Compound & Method & Remark & lg(k$_{des}$/s⁻¹) at T = 200 °C & lg(k$_{des}$/s⁻¹) at T = 300 °C & lg(k$_{des}$/s⁻¹) at T = 400 °C \\
\hline
NH$_3$ adsorbed on the W(110) surface & detailed balance with unit sticking on RPBE//rev-vdW-DF2 & the same calculation in rev-vdW-DF2 missed its lab check on binding energies & 8.3 & 9.5 & 10.3 \\
N$_2$ adsorbed on the Pt(111) surface & detailed balance with unit sticking on optB88-vdW//rev-vdW-DF2 & the same calculation in rev-vdW-DF2 missed its lab check on binding energies & 12.8 & 13.1 & 13.4 \\
adsorbed O$_2$ on Al-terminated RuAl(100) & detailed balance with unit sticking on RPBE//rev-vdW-DF2 & the same calculation in rev-vdW-DF2 missed its lab check on binding energies & -14.2 & -8.9 & -5.3 \\
adsorbed atomic I on Si-terminated NbSi$_2$(10$\bar{1}$2) & detailed balance with unit sticking on optB88-vdW//rev-vdW-DF2 & the same calculation in rev-vdW-DF2 missed its lab check on binding energies & -15.0 & -9.9 & -6.4 \\
atomic F adsorbed on Si-terminated C49-TiSi2(021) (axes a < c < b) & detailed balance with unit sticking on RPBE//rev-vdW-DF2 & the same calculation in rev-vdW-DF2 missed its lab check on binding energies & -34.8 & -26.2 & -20.1 \\
adsorbed SiCl$_3$N(CH$_3$)$_2$ on Si-terminated Mo$_5$Si$_3$(110) & detailed balance with unit sticking on optB88-vdW//rev-vdW-DF2 & the same calculation in rev-vdW-DF2 missed its lab check on binding energies & 10.4 & 11.6 & 12.4 \\
CH$_3$CH$_2$CH$_3$ on the Ni/Si-terminated (111) surface of NiSi & detailed balance with unit sticking on r2SCAN+rVV10//rev-vdW-DF2 & the same calculation in rev-vdW-DF2 missed its lab check on binding energies & 11.6 & 12.1 & 12.4 \\
IrF$_4$ adsorbed on the Ir(211) surface & detailed balance with unit sticking on RPBE//rev-vdW-DF2 & the same calculation in rev-vdW-DF2 missed its lab check on binding energies; some starts fell apart, so it may be short-lived & -6.1 & -2.2 & 0.6 \\
CH3CHCHC(CH3)O adsorbed on Al/Rh-terminated RhAl(110) & detailed balance with unit sticking on r2SCAN+rVV10//rev-vdW-DF2 & the same calculation in rev-vdW-DF2 missed its lab check on binding energies & -1.0 & 2.5 & 4.9 \\
surface-bound Pt(CH$_3$)$_2$(CO)$_2$ on PtSi (011) in the b < a < c axis setting, Si-terminated & detailed balance with unit sticking on optB88-vdW//rev-vdW-DF2 & the same calculation in rev-vdW-DF2 missed its lab check on binding energies & 3.1 & 5.6 & 7.4 \\
CO2 adsorbed on Si-terminated tetragonal MoSi2(112) & detailed balance with unit sticking on rev-vdW-DF2 & this method missed its lab check on binding energies & 7.9 & 9.4 & 10.4 \\
Al(CH$_3$)Br$_2$ adsorbed on the Mo(111) surface & detailed balance with unit sticking on rev-vdW-DF2 & this method missed its lab check on binding energies & -21.1 & -14.4 & -9.6 \\